Simulation summary

- amorphous InGaZnO4, O atom (bonded to 2 In, 1 Ga and 1 Zn; 2.91 Å from the defect) at an O vacancy (charge +2; the missing O was bonded to 1 In and 2 Zn; nearest metals In at 2.2 Å, Zn at 2.4 Å, Zn at 2.5 Å, Ga at 2.7 Å and Ga at 2.8 Å): LAK on r2SCAN geometries (remark: such values missed their lab check; a learned potential made the glass) ¹⁷O quadrupolar coupling constant C_Q -1.52 MHz